formula & symmetry & case & theory & remark & surface energy per unit area [J/m2] \\
\hline
Nb$_{2}$Sn & #136 & (310) face & r2SCAN meta-GGA & - & 1.51 \\
ordered Ta$_{0.625}$Nb$_{0.375}$ & #123 & (210) face & r2SCAN meta-GGA & - & 2.60 \\
Ti2FeRu4RhB2 & P4/mbm & (210) surface & r2SCAN meta-GGA & - & 2.73 \\
Ti$_{15}$IrS$_{32}$ & #160 & (10-11) face & r2SCAN meta-GGA & - & 0.44 \\
NaAg$_{5}$ & #191 & (20-21) face & r2SCAN meta-GGA & - & 0.77 \\
Mg$_{2}$RhSi$_{2}$ & #12 & (31-1) face & r2SCAN meta-GGA & - & 1.21 \\
Sr8Cr7MoO32 & P1 & (100) surface, no spin & r2SCAN meta-GGA & - & 0.38 \\
VFe$_{3}$Al$_{2}$ & #164 & (11-20) face & r2SCAN meta-GGA & - & 2.24 \\
La$_{5}$Te$_{5}$S$_{2}$ & #12 & (101) face & r2SCAN+rVV10 & - & 0.57 \\
Zr$_{2}$NiGa$_{3}$ & #8 & (20-1) face, spin polarisation off & r2SCAN meta-GGA & - & 1.57 \\
Sm2RhGe3 & Fmmm & (113) surface & r2SCAN meta-GGA & - & 1.24 \\
HgCd4Te5 & I-4 & (210) surface & r2SCAN+rVV10 & - & 0.35 \\
RbPt$_{5}$Ge$_{2}$ & #71 & (110) face & r2SCAN meta-GGA & - & 0.78 \\
GaCrTe$_{3}$ & #148 & (0001) face & r2SCAN+rVV10 & - & 0.16 \\
BaRh$_{2}$Ge$_{4}$S$_{6}$ & #61 & (010) face & r2SCAN meta-GGA & - & 0.71 \\
Ca$_{3}$Cu$_{4}$Sn$_{4}$ & #71 & (121) face & r2SCAN meta-GGA & - & 0.82 \\
KAu$_{3}$Sn$_{3}$ & #59 & (100) face & r2SCAN meta-GGA & - & 0.48 \\
Cs$_{3}$FeO$_{3}$ & #14 & (011) face & r2SCAN meta-GGA & - & 0.30 \\
SrLaO$_{2}$(O$_{2}$) & #38 & (001) face & r2SCAN+rVV10 & may be polar & 0.55 \\
RbYMnWO$_{6}$ & #4 & (001) face & r2SCAN+U+rVV10 & - & 0.57 \\
NaCdBi & #62 & (100) face & r2SCAN+rVV10 & - & 0.41 \\
Sc5Pb3 & P63/mcm & (11-22) surface & GGA-PBEsol & - & 1.21 \\
ordered Hg$_{0.8}$Cd$_{0.2}$Se & #82 & (312) face & r2SCAN meta-GGA & - & 0.23 \\
rhombohedral BiAlO$_{3}$ & #161 & (11-20) face & r2SCAN+rVV10 & perhaps lowered by a distortion & 1.54 \\